First-principles data

We ran PBEsol+D3(BJ) on CuInC₂O₆ (space group R3̄, No. 148) and found that its cell volume per atom is 10.2 Å³ per atom.
When ordered GaTe₀.₁₂₅Se₀.₈₇₅ (space group P3m1, No. 156) is calculated with PBE+D3(BJ), the cell volume per atom is 25.2 Å³ per atom.
We ran PBEsol on Ni₃Pd₃InSn (space group Pmm2, No. 25) and found that its cell volume per atom is 15.4 Å³ per atom.
When Mo₆AgS₈ Chevrel phase is calculated with PET-MAD-S 1.6 (machine-learned potential), the cell volume per atom is 18.7 Å³ per atom.